DFT results

Calculations on InGaNAs [Cm] with r²SCAN yield a mean N-site bond distance (CN = 4) of 2.139 Å. Calculations on FeNO$_4$ [C2] with PBEsol yield a mean N-site bond distance (CN = 4) of 1.374 Å.